Simulation summary

Al(CH3CH(CH2)CH3)2(iPr-amd) adsorbed on Al/Ni-terminated NiAl(110), iPr-amd: N,N'-diisopropylacetamidinate | r²SCAN+rVV10//rev-vdW-DF2 (remark: the same calculation in rev-vdW-DF2 missed its lab check) | adsorption energy (negative values indicate binding) -1.17 eV | ΔE<sub>f</sub> [Al(s), CH<sub>4</sub>(g), NH<sub>3</sub>(g), H<sub>2</sub>(g) reference] 10.84 eV
hydroxyl-covered (-111) face of monoclinic-phase HfO<sub>2</sub> with 2.3 singly coordinated and 2.3 bridging OH species per nm², reaction Hf(NMe2)4 → Hf(NMe2)3* + NMe2* (with further changes of bonds; Hf(NMe2)4 = tetrakis(dimethylamido)hafnium), 1.31 nm² of surface per supercell | r²SCAN+rVV10 (remark: this method missed its lab check on barriers) | ΔE‡ (from the adsorbed state) 0.84 eV | saddle-point energy relative to the isolated reactants -2.28 eV
near-interface Si dangling bond with one O and two Si back-bonds at SiO<sub>2</sub>-covered Si<sub>0.75</sub>Ge<sub>0.25</sub>(001) strained to Si, 0.7 Å into the Si0.75Ge0.25 from interface 2, total charge -1, reaction: Si-H → H in one of that atom's back bonds | HSE06 (remark: one path at one site in one model; a carrier stays in the bands, so the reacting atoms have another charge; this method missed its lab check) | activation barrier in the forward direction 1.94 eV | reverse activation energy 0.06 eV | reaction energy (negative = exothermic) 1.88 eV
H atom elimination from CF<sub>3</sub>CH<sub>2</sub>I upon gas-phase electron capture to leave the CF<sub>3</sub>CHI⁻ anion, parent molecule: 1,1,1-trifluoro-2-iodoethane | CCSD(T)//ωB97X-D3(BJ) (remark: not checked against measurements) | thermochemical onset at 0 K 2.23 eV
clean W(110) surface, O atom (bonded to C and Hf) of intact adsorbed Hf(OMe)4, θ = 0.88 nm⁻² | r²SCAN ΔSCF on r²SCAN+rVV10 geometries (remark: its lab check passed, but had no case like this) | O 1s binding energy (referenced to the Fermi level, calibrated to one measured line) 531.44 eV
P42/nmc-phase ZrO<sub>2</sub> whose cation sites are 3.12% Nb and whose anion sites are 1.56% N, 0 GPa, Zr<sub>31</sub>NbO<sub>63</sub>N quasirandom supercell, single configuration | HSE06 on r²SCAN+rVV10 geometries (remark: not checked against measurements) | highest occupied state relative to that of the ferroelectric Pca2_1 phase (anion alignment) -0.05 eV | conduction-band-minimum shift from the polar Pca21 phase's value, anion-aligned 0.20 eV
clean Mo(110) surface, H2 adsorbed on a full inhibitor layer of 3-hexyne (bound by hexyne → C6H9* + ½ H2; 3.3 per nm²), 1.54 nm² of surface per supercell | r²SCAN+rVV10 (remark: this method missed its lab check on layers' densities and losses; the reference surface relaxed to a lower form) | molecular ΔE<sub>ads</sub> (negative for binding) -0.17 eV
the reaction SiH3F* → SiH2F* + H* on Ir(211) | harmonic transition-state theory on rev-vdW-DF2 (remark: this method missed its lab check on barriers; it probably has a faster way to split; no saddle was found on the path) | log10 of the forward rate constant in s⁻¹ at 200 °C 12.8 | log10 of the forward rate constant in s⁻¹ at 300 °C 12.9 | log10 of the forward rate constant in s⁻¹ at 400 °C 13.0 | log10 of the fraction of gas-phase collisions with the surface that lead to reaction at 300 °C -0.1
dissociation of adsorbed SiClOH into adsorbed OH and SiCl on the Si-terminated (112) surface of tetragonal WSi<sub>2</sub> | r²SCAN+rVV10//rev-vdW-DF2 (remark: not checked against measurements) | reaction energy E<sub>rxn</sub>, non-interacting separate adsorbates -0.20 eV
carborundum (space group P6<sub>3</sub>mc), 4H phase, stretched in the [0001] direction, transverse and shear stresses relaxed | RPBE | true tensile stress at 1% strain 5.01 GPa | true tensile stress at 2.5% strain 12.1 GPa | true tensile stress at 5% strain 22.7 GPa | true tensile stress at 7.5% strain 31.4 GPa | true tensile stress at 10% strain 38.0 GPa | true tensile stress at 12.5% strain 42.1 GPa
hydroxylated α-Al<sub>2</sub>O<sub>3</sub>(0001) slab carrying 15.3 bridging OH groups per square nanometer of surface, O atom (in C2F3O2; bonded to C; accepting an H bond from O) of the adsorbed product of the step OH* + CF3COOH → O2CCF3* + H2O, θ = 0.73 nm⁻² | HSE06 ΔSCF on r²SCAN+rVV10 geometries (remark: its lab check passed, but had no case like this; the product may have lower forms; less sure, as electrons probably drifted into a level that the hole pulls down) | O 1s XPS peak position on a binding-energy scale zeroed at the adsorbate-free surface's vacuum level and calibrated with one measured line 536.33 eV | ΔE<sub>B</sub>(O 1s) relative to the substrate line 2.17 eV
reaction Ru(C2H5)Cp(CO)2* + H* → Ru(C2H5)(CO)2* + CpH* on Ru(0001) | r²SCAN+rVV10//rev-vdW-DF2 (remark: the same calculation in rev-vdW-DF2 missed its lab check; only an estimate, as no saddle converged) | activation energy relative to the separately adsorbed reactants 1.08 eV
dissociative electron capture by gaseous NH<sub>2</sub> to give NH + H⁻ | CCSD(T)//ωB97X-D3(BJ) (remark: not checked against measurements) | thermochemical onset at 0 K 3.22 eV
SiF<sub>2</sub> adsorbed on the clean C54 TiSi<sub>2</sub>(001) surface, undissociated, 0.64 molecules/nm² | r²SCAN+rVV10 (remark: not checked against measurements; the thin slab distorts; the surface is metastable, as it has a lower form; a bond of the surface opens) | E<sub>ads</sub> (negative for stable adsorption) -2.65 eV
gas-phase reaction GaMe2(hfac) → GaMe2 + hfac, hfac: hexafluoroacetylacetonato | a collision-limit estimate on ωB97M(2)//PBE0-D3(BJ) (remark: not checked against measurements) | upper bound on log10(k∞/s⁻¹) at 200 °C -32.4 | upper bound on log10(k∞/s⁻¹) at 300 °C -23.1 | upper bound on log10(k∞/s⁻¹) at 400 °C -16.5
wurtzite AlN with Li on 8.33% of the cation sites and Ti on 16.7% of the cation sites, stress-free, one quasi-random Al36Ti8Li4N48 cell | PBEsol | piezoelectrically stiffened longitudinal sound velocity along the c axis 9.05 km s⁻¹
β-trisilicon tetranitride, Sn on the Si site (Sn<sub>Si</sub>), charge 0, atom: N with 3 Si at 1.75 to 1.76 Å, 3.0 Å from the defect | r2SCAN | ground-state Bader charge of N -2.31 e | change in N Bader charge relative to the perfect crystal 0.00 e
a 4-atom In cluster on bare θ-TaN(0001), ending in Ta, lowest heaped or upright form | PBEsol | minimum intra-cluster In-In bond length 3.00 Å | shortest bond length to surface Ta 2.95 Å | Bader net charge on the supported cluster (positive = electron-deficient) -0.18 e | cluster-projected net spin moment, Hirshfeld scheme 0.0 μB | metal–support adhesion energy of the whole cluster, with the free cluster held in its adsorbed shape (positive if bound) 8.28 eV
gas-phase dissociation Mo(CO)5(PMe3) → Mo(CO)4(PMe3) + CO | B2GP-PLYP-D3(BJ)//ωB97X-D3(BJ) (remark: not checked against measurements) | bond dissociation energy at 0 K 1.82 eV
gaseous MoSF3⁺, cation of: trifluorosulfidomolybdenum | ωB97M-V//ωB97X-D3(BJ) | spin multiplicity of the ground state 1
bare Cu(111) versus methylated amorphous SiO2 (a model of SiOCH), with 2.8 Si-CH3 and 1.4 OH per nm², initial uptake of HfCl4 after the inhibitor pyridine (100 Pa; a layer with a one-molecule gap in each cell wherever it stays), precursor at 10 Pa | transition-state theory on rev-vdW-DF2//r²SCAN+rVV10 (no better than guessing on published processes) (remark: this method missed its lab check on sticking probabilities; first steps on ideal surfaces, not a film's selectivity; one patch of a glass that a learned potential made; the limits are for a further step that takes 1 s or no time; the slab may have a lower form; this approach missed its lab check on selectivity; uptake on Cu(111) is rough) | lower bound on log10(r<sub>uptake</sub> on Cu(111) / r<sub>uptake</sub> on SiOCH) at 150 °C -7.3 | lower bound on log10(r<sub>uptake</sub> on Cu(111) / r<sub>uptake</sub> on SiOCH) at 250 °C -8.1 | lower bound on log10(r<sub>uptake</sub> on Cu(111) / r<sub>uptake</sub> on SiOCH) at 350 °C -8.7 | upper bound for the uptake rate on Cu(111) relative to that on SiOCH, as log10, at 150 °C 1.5 | upper bound for the uptake rate on Cu(111) relative to that on SiOCH, as log10, at 250 °C 2.0 | upper bound for the uptake rate on Cu(111) relative to that on SiOCH, as log10, at 350 °C 2.3
oxygen interstitial defect in amorphous In-Ga-Zn oxide of metal composition In:Ga:Zn = 5:1:6, at a site where it rests at charge 0 as a peroxide ion, with O bonded to In at 2.17 Å, Zn at 2.21 Å, In at 2.55 Å, and O bonded to In at 2.13 Å, In at 2.38 Å, In at 2.41 Å | r2SCAN (remark: a learned potential made the glass; not checked against measurements, and a related check on crystals missed; a single hole may be bound too weakly; one site in one model) | (-1/0) thermodynamic transition level below the conduction band edge 0.41 eV | (-1/0) thermodynamic transition level above the valence band edge 0.56 eV
a-SiO<sub>2</sub> with an OH site density of 4.1 sites/nm², reaction [C11H19O2]* + Mo(CO)6 → [C11H19O2]Mo(CO)5* + CO at a full inhibitor layer of 2,2,6,6-tetramethyl-3,5-heptanedione (enol) (bound by Hthd + OH* → C11H19O2* + H2O; 1.4 per nm²), 1.45 nm² of surface per supercell | optB88-vdW//r²SCAN+rVV10 (remark: not checked against measurements; an unconfirmed saddle; one patch of a glass that a learned potential made; the reference layer relaxed to a lower form; the slab has a lower form) | saddle-point energy relative to the isolated reactants 1.29 eV | ΔE‡ (from the adsorbed state) 2.05 eV
gaseous SiF, name: fluorosilylidyne radical | ωB97X-D3(BJ) | q<sub>Hirshfeld</sub>(Si) 0.21 e | q<sub>Hirshfeld</sub>(F) -0.21 e | Hirshfeld spin population ρ<sub>spin</sub>(Si) 0.93 | Hirshfeld spin population ρ<sub>spin</sub>(F) 0.07